Computed values

GAM gives BeCd3TeS3 [R3m] (remark: doubtful) a directionally averaged hole effective mass (harmonic mean) of 0.488 m_e.
PBEsol+U predicts that Zr2N2O [I4/mmm] (remark: doubtful) has a directionally averaged hole effective mass (harmonic mean) of 0.743 m_e.
vdW-DF2 gives Be4CdSSe4 [Imm2] a directionally averaged hole effective mass (harmonic mean) of 0.432 m_e.
r2SCAN predicts that Ag3AlGa2S6 [P31m] (remark: doubtful) has a directionally averaged hole effective mass (harmonic mean) of 0.604 m_e.